DFT results

We ran DFT (PBEsol) on Hf2Zr4FeSn2 in Amm2 and found that its formation enthalpy is -0.41 eV/atom.
When CaLa2Ir in R-3m is calculated with DFT (PBEsol), the formation enthalpy is -0.36 eV/atom.
When CoAgCu4 in P4mm is calculated with r2SCAN meta-GGA, the formation enthalpy is 0.13 eV/atom.
When monoclinic CdIn₄Sn₄ in Cm is calculated with DFT-LDA (remark: doubtful: it includes the strain energy of another functional's geometry), the formation enthalpy is 0.03 eV/atom.
When tetragonal Zr₄NS in I4₁md is calculated with MACE-MPA-0 (machine-learned potential), the formation enthalpy is -1.09 eV/atom.
When Nb2RhCo2 in P4/mbm is calculated with BEEF-vdW (remark: doubtful: it includes the strain energy of another functional's geometry), the formation enthalpy is -0.24 eV/atom.
When MoIrAl in Imma is calculated with HSE06 hybrid DFT (remark: doubtful: it includes the strain energy of another functional's geometry), the formation enthalpy is -0.40 eV/atom.
When ScAgTiS4 in Imma is calculated with TM (remark: doubtful: it includes the strain energy of another functional's geometry), the formation enthalpy is -1.31 eV/atom.
When a freestanding sheet of monoclinic AlB₃N₂P₂ in Cm (1-layer-thick film) is calculated with DFT-LDA (remark: doubtful: it includes the strain energy of another functional's geometry), the formation enthalpy is -0.39 eV/atom.
We ran HSE06 hybrid DFT on tetragonal Sr₂SnSb₂ in P4/mbm (remark: doubtful: it includes the strain energy of another functional's geometry) and found that its formation enthalpy is -0.76 eV/atom.
We ran DFT (PBEsol) on Sr2Ca2In2N in I41/amd and found that its formation enthalpy is -0.63 eV/atom.
We ran r2SCAN meta-GGA on orthorhombic Sc₂Se in Pnma and found that its formation enthalpy is -1.16 eV/atom.